PBE run on (110) SiO2 surface (I-4), 18.8 Å film finished: E_vac − E_CBM = 4.3 eV; vs measured: SiO2 (amorphous): electron affinity = 0.9 eV (300 K, approximate)
PBE+rVV10L run on 4H-Ge (P63/mmc), Sb substitutional (site 1 of 2), 1 in 32 finished: calculated E_LUMO − E_HOMO = 0.000 eV
PBE0@PBE run on (001) baddeleyite-type NbNO surface, 7.6 Å film finished: E_vac − E_CBM = 4.2 eV
PBE run on GeAlAsSe (P4/mmm), neutral As-on-Ge antisite, 32-atom cell finished: avg. 1NN radial relaxation around the defect (+ outward, − inward) = -0.010 Å, maximum displacement of a host atom from its unrelaxed position = 0.018 Å